Simulation summary

[DFT-PBEsol] SrHN (Cmcm), (001) surface, 16.3 Å film: ionization energy = 2.7 eV
[HSE06+D3] thallium oxychloride (Pmmn), two-dimensional crystal, 1 layer: ionization energy = 8.4 eV
[DFT-PBEsol] PtGeS (Pca21), (100) surface, 8.8 Å film: ionization energy = 4.8 eV
[hybrid DFT (HSE06)] (11-20) copper aluminum diselenide surface (R3m), 7.9 Å film: ionization energy = 5.9 eV
[HSE12s] (100) F6 K2 Na1 Sc1 surface (I4/m), 11.9 Å film: ionization energy = 8.7 eV
[HSE12s] SrHSBr (P63mc), (11-20) surface, 7.0 Å film: ionization energy = 6.1 eV
[DFT (r2SCAN)] (11-20) Mg2 S2 Te3 Zn3 surface (R3m), 6.3 Å film: ionization energy = 5.8 eV
[rev-vdW-DF2] (010) K1 Rb1 Se5 surface (Cm), 21.0 Å film (remark: doubtful: the cells may differ in a second way, such as a distortion that only some of them made, so their differences needn't come from the stated change): ionization energy = 4.5 eV
[hybrid DFT (HSE06)] (100) Se3 Sn1 surface (P2₁/m), 11.1 Å film: ionization energy = 4.9 eV
[DFT (r2SCAN)] In5NP3As (R3m), (11-20) surface, 8.1 Å film: ionization energy = 5.4 eV
[HISS] (110) monoclinic zirconia surface (P2₁/c), 7.3 Å film: ionization energy = 7.7 eV
[HSE12s] Pb4CdS5 (Immm), (100) surface, 8.2 Å film: ionization energy = 5.2 eV
[r2SCAN+D3(BJ)] (11-20) Cs1 I1 O6 Ti1 surface (P312), 5.2 Å film: ionization energy = 7.1 eV
[DFT (LDA)] (11-20) Cu1 K1 Te1 surface (P6₃/mmc), 6.6 Å film: ionization energy = 4.3 eV
[BEEF-vdW] (110) cubic mercuric fluoride surface, 15.7 Å film: ionization energy = 7.7 eV
[GAM] ZnB2C8N8, neutral C-on-N antisite (site 2 of 2) in a sheet, 19-atom cell (remark: doubtful): ionization energy = 9.6 eV
[MS1] KAuCl2 (P63/mmc), (11-20) surface, 7.4 Å film: ionization energy = 5.9 eV
[DFT (r2SCAN)] (100) Ge2 Si1 surface (P2/m), 10.3 Å film, hydrogen-capped: ionization energy = 4.8 eV
[PBEsol+D3(BJ)] InGeTe3, sheet: ionization energy = 5.2 eV
[DFT-PBEsol] InAl3As3Sb (Cm), (010) surface, 8.3 Å film: ionization energy = 5.2 eV
[hybrid DFT (HSE06)] (110) beryllium oxide surface (F-43m), 10.8 Å film: ionization energy = 8.4 eV
[hybrid DFT (HSE06)] (001) K2 Pd3 Te4 surface (Fmmm), 13.5 Å film: ionization energy = 3.9 eV
[DFT (r2SCAN)] (001) Al1 Fr1 Po2 surface (C2/c), 12.3 Å film: ionization energy = 4.8 eV
[hybrid DFT (HSE06)] CdHg2S3 (I-4m2), (100) surface, 4.1 Å film: ionization energy = 6.2 eV